When orthorhombic ZnGaF$_5$ in Immm, No. 71 is calculated with GLLB-SC, the calculated smallest direct gap is 7.619 eV.